{"formula": "In4Ga2ScAlN8", "sg": "C2, monoclinic", "xc": "HSEsol", "computed band-gap energy [eV]": 2.06}
{"formula": "CrSn2", "sg": "P6222, hexagonal", "case": "(0001) slab, 9.9 Å film", "xc": "PBEsol", "average nearest-neighbor distance [Å]": 2.782, "separation of the film's two opposite outermost atomic planes [Å]": 7.665, "shortest interatomic distance [Å]": 2.723}